First-principles data

vdW-DF2 run on S3TeWZr (No. 156) finished: V/N = 25.0 Å³ per atom
GGA-PBEsol run on F6Fr2NaTl (No. 225) finished: CBM effective mass = 0.60 m₀